According to DFT (PBEsol), Sc2InGaS6 [R3] has a Debye temperature (elastic) of 332.6 K.
At the DFT (LDA) level, PbSrRu$_2$O$_6$ [P4mm, no. 99] shows a density of states N(E) averaged over approximately E$_F$ ± 0.2 eV of 0.697 states/eV per atom, a spin polarization near E$_F$ of 10.38 % and a maximum atom-resolved spin moment of 0.949 Bohr magnetons.
At the PBE+D3(BJ) level, BiNbTe4 [P-6m2] (on the lattice of BiVTe4) shows an average nearest-neighbor distance of 2.967 Å and a mean Nb-site bond distance (CN = 6) of 2.786 Å.
At the DFT (LDA) level, BiSbSeTe$_2$ [R3m, no. 160] shows an atomic volume of 30 Å³/atom.
According to DFT (PBE), HfSnS4 [Cmmm] has an atomic volume of 24 Å³/atom.
At the DFT (r2SCAN) level, InGaO3 [Cm] (-1% uniaxial strain along [010]) (remark: doubtful: it includes the strain energy of another functional's geometry) shows an energy difference ΔE with respect to the unstrained lattice of 0.493 meV/atom.
At the DFT (PBE) level, TeMoO$_6$ [P4mm, no. 99] shows an average nearest-neighbor distance of 1.861 Å.
According to DFT (LDA), HfWV$_2$Si$_4$ [Pm, no. 6] has an atomic volume of 14 Å³/atom.
According to DFT (PBEsol), Zn$_2$GeSiN$_4$ [Pc, no. 7] has a conduction-band effective mass of 0.26 m_e.
According to DFT (PBE), Ca$_2$Mn$_2$N [P4/mmm, no. 123] ((001) in-plane biaxial strain of +0.5%) has a cell length a of 5.086 Å, a c of 3.738 Å, a mass per unit volume of 3.505 g/cc, an average nearest-neighbor distance of 2.396 Å, a min. Mn–1NN distance of 1.869 Å and a maximum distance from Mn to its first-shell neighbors of 3.156 Å.
According to DFT (PBEsol), In5GaSbPAs4 [Pm] has an atomic volume of 28 Å³/atom.
At the Vashishta (force field) level, SiO2 [P6422] (-2.4% biaxial strain in the (11-20) plane) shows an energy difference ΔE with respect to the unstrained lattice of 4.758 meV/atom and a ⟨σ$_∥$⟩ (tension positive) of -2.419 GPa.
At the DFT (PBEsol) level, Zn2SeTe [P-4m2] (+1% biaxial strain in the (100) plane) shows a theoretical minimum direct energy gap of 0.794 eV. Measurements on unstrained ZnSe0.5Te0.5 (alloy, F-43m) find a band gap of 2.12 eV.
At the DFT (r2SCAN) level, SnWO$_5$ [Pmm2, no. 25] (under 12 GPa) shows a theoretical band gap of 0.3 eV.
According to DFT (PBE), LaS8ScTa2 [Cm] has a mass per unit volume of 4.515 g/cc, an average nearest-neighbor distance of 2.416 Å, a cell length a of 18.16 Å, a lattice constant b of 4.835 Å, a c of 6.751 Å and a conventional unit cell angle β of 95.42 °.
At the DFT (PBE) level, Ge$_7$Si$_3$ [R3m, no. 160] ((10-10) in-plane biaxial strain of -0.8%) shows an atomic volume of 23 Å³/atom.